Calculated properties

r²SCAN+rVV10 run on polar orthorhombic (Pca21) ZrO2 with Gd on 6.25% of the cation sites and compensating vacancies on 1.56% of the O sites, clamped to the polar phase's (111) plane at -2% biaxial strain, in its own lowest orientation, one quasi-random Zr30Gd2O63 cell (remark: the best-oriented polar phase is strongly distorted) finished: volume per cation site = 33.84 Å³, mean polar displacement of the anions from their fluorite sites = 0.185 Å, mean in-plane stress (positive if tensile) = -4.9 GPa
r²SCAN+rVV10 run on wurtzite AlN alloyed with Y at 16.7% of the cation sites, (0001) epitaxial film, biaxial strain of -2%, alloy modelled by one Al40Y8N48 SQS, spatially uniform P reversal passing through hexagonal BN-like layers finished: volume per cation site (at the transition state) = 21.15 Å³, c/a ratio (at the transition state) = 1.549, theoretical band gap (at the transition state) = 3.0 eV
r²SCAN+rVV10 run on wurtzite AlN with B on 4.17% of the cation sites, (0001) film at -2% biaxial strain, one quasi-random Al46B2N48 cell finished: volume per cation site = 19.73 Å³, c/a ratio = 1.653, mean internal parameter u = 0.3762, mean in-plane stress (positive if tensile) = -10.8 GPa
r²SCAN+rVV10 run on o-HfO2 (Pca2₁, polar) with 1.56% of O sites vacant and uncompensated, (111) film at 0% biaxial strain, Hf32O63 cell, uniform polarization reversal with the polar and spacer layers swapping roles (remark: another path to the same state is lower) finished: volume per cation site (at the transition state) = 34.70 Å³, theoretical band gap (at the transition state) = 2.1 eV